Simulation summary

α-quartz SiO2(10-10) with 7.6 vicinal silanols per nm², etch step (*O)3Si(OH) + HCl(g) → (*O)2SiCl(OH) + *OH (HCl breaking the Si-O back bond), 1.31 nm² cell by r2SCAN+rVV10 (remark: charges from the smooth valence density) -> q_Bader(TS) summed over the atoms from the gas -0.05 e, net Bader charge on the atoms originating from the gas, with the products adsorbed -0.06 e
clean GaP(001)-2×4 mixed-dimer model, reaction Zn(C2H5)2(g) → ZnC2H5* + C2H5* (dissociative adsorption; ZnC2H5 goes to the P atom and C2H5 to the Ga atom) at the two atoms of one dimer (bare Ga and bare P), cell area 2.36 nm² by r2SCAN+rVV10 (remark: charges from the smooth valence density) -> net Bader charge on the gas-derived atoms with the products adsorbed -0.05 e
diamond(100)-(2×1) with each dimer atom capped by one H, etch step (*C)2(*CH)CH + H2O(g) → (*C)2CH(OH) + *CH2 (H2O breaking the C-C dimer bond), cell area 1.01 nm² by r2SCAN+rVV10 (remark: the saddle may be that of another motion; charges from the smooth valence density) -> q_Bader(TS) summed over the atoms from the gas -0.48 e
pristine InAs(110), etch step *InCl + HCl(g) → *InCl-Cl + H (on 1 As), where Cl is shared with In (HCl splitting its H-Cl bond; once the site has reacted with 1 HCl), cell area 1.57 nm² by r2SCAN+rVV10 (remark: charges from the smooth valence density) -> net Bader charge on the atoms originating from the gas, with the products adsorbed -0.86 e
β-Si3N4(0001) with 6.0 Cl and 6.0 NH per nm², etch step (*N)2(*NH)SiCl + H2O(g) → (*N)2SiCl(OH)···*NH2 (H2O adding across the Si-N back bond (to *NH)), 1.50 nm² cell by r2SCAN+rVV10 (remark: charges from the smooth valence density) -> q_Bader(TS) summed over the atoms from the gas -0.16 e
pristine GaSb(110), etch step *SbH + HCl(g) → Cl (on 1 Ga) + *SbH-H (HCl splitting its H-Cl bond; once the site has reacted with 1 HCl), cell area 1.58 nm² by r2SCAN+rVV10 (remark: charges from the smooth valence density) -> q_Bader(TS) summed over the atoms from the gas -0.44 e, net Bader charge on the atoms originating from the gas, with the products adsorbed -0.92 e
fluorinated wurtzite ZnO(10-10) with 11.9 F per nm², etch step HF(g) → F (on 3 Zn) + H (on 1 O), with the surface's O-Zn parted (HF splitting its H-F bond, starting over Zn and O), cell area 1.34 nm² by r2SCAN+rVV10 (remark: the saddle covers only a later part of the step; the surface is metastable, as it has a lower form; charges from the smooth valence density) -> q_Bader(TS) summed over the atoms from the gas -0.08 e